Simulation summary

Q: What does HSEsol give for the (11-20) surface of Ca4S3 (R-3m) (9.9 Å film)?
A: The computed band gap is 0.00 eV.

Q: What does DFT-PBEsol give for the (010) surface of HfSiC2 (Pmc21) (6.2 Å film)?
A: The EA is 3.58 eV.